DFT results

r2SCAN energies of spin-polarised determinants gives NV⁻ in diamond with cap Ge at (−1.5, +0.1, 0)% strain an energy of the S = 0 state relative to the S = 1 state of 0.18 eV. r2SCAN with broken-symmetry determinants predicts that the neutral OV center in 3C-SiC under (+0.8, −1.2, 0)% strain has an energy of the S = 0 state relative to the S = 1 state of 0.20 eV.